{"formula": "monoclinic Cu3AlIn2O6", "sg": "C2/m", "xc": "DFT-PBE", "remark": "doubtful: it includes the strain energy of another functional's geometry", "ΔH_mix relative to CuInO2 (R-3m) and CuAlO2 (R-3m) [meV atom⁻¹]": 30.16}